reaction PtCl2(CO)2(g) + Si2H6(g) → Pt(SiH3)Cl(CO)2(g) + SiH3Cl(g)
functional: ωB97M-V//ωB97X-D3(BJ)
remark: not checked against measurements; a far lower saddle may exist
ΔH_TS (298 K, singlet, step 1 of 2, vs. separated reactants): 106.0 kJ mol⁻¹

gas-phase ligand-exchange reaction RhCl(CO)2 + AlH(CH3)2 → RhH(CO)2 + Al(CH3)2Cl
functional: r²SCAN-D4//ωB97X-D3(BJ)
remark: not checked against measurements
ΔH_TS (298 K, singlet, step 2 of 2, vs. separated reactants): -196.9 kJ mol⁻¹

gas-phase ligand exchange Ru(EtCp)2 + Al(CH3)3 → Ru(EtCp)(CH3) + Al(EtCp)(CH3)2
functional: PW6B95-D3(BJ)//ωB97X-D3(BJ)
remark: not checked against measurements
ΔH_TS (298 K, singlet, step 1 of 2, vs. separated reactants): 127.9 kJ mol⁻¹

gas-phase protolysis Mo(CH2CHCH2)Cp(CO)2 + HI → Mo(CH2CHCH2)I(CO)2 + CpH
functional: ωB97M-V//ωB97X-D3(BJ)
remark: this method missed its lab check on activation energies; DFT didn't confirm the whole path; the saddle lies below the separated products; part of the path wasn't followed, so the barrier may be higher
singlet TS enthalpy at 298 K with respect to the isolated reactants: 94.6 kJ mol⁻¹

gas-phase oxidative addition Ru(C2H5)Cp(CO) + CH4 → RuH(C2H5)(CH3)Cp(CO)
functional: PBE0-D3(BJ)//ωB97X-D3(BJ)
remark: the same calculation in ωB97M-V missed its lab check on activation energies; a lower saddle may exist
ΔH_TS (298 K, singlet, step 2 of 2, vs. separated reactants): 67.5 kJ mol⁻¹

the gas-phase addition MoO2Cl2 + HCHO → Mo(HCOO)(OH)Cl2
functional: CCSD(T)//ωB97X-D3(BJ)
remark: not checked against measurements; its basis overbinds saddles with such heavy atoms, so the barrier is probably too low
TS enthalpy at 298 K vs. separated reactants (triplet path, step 1 of 2): 263.8 kJ mol⁻¹

the gas-phase protolysis RhCl(PF3)2 + N2H4 → Rh(NH2NH)(PF3)2 + HCl
functional: ωB97M-V//ωB97X-D3(BJ)
remark: this method missed its lab check on activation energies
ΔH_TS (298 K, singlet, step 1 of 2, vs. separated reactants): -51.6 kJ mol⁻¹

gas-phase reaction Al(CH3CH(CH3)O)(CH3)2 + Si(OH)3(Si(OH)3) → Al(Si(OH)3)(CH3)2 + Si(OH)3(OCH(CH3)2), second reactant: a molecular model of an oxygen vacancy, which is an Si-Si bond; surface modeled: silica
functional: PBE0-D3(BJ)//ωB97X-D3(BJ)
remark: not checked against measurements; another of the model's groups binds in the highest saddle, which may lie too low
ΔH_TS (298 K, singlet, step 1 of 2, vs. separated reactants): -32.4 kJ mol⁻¹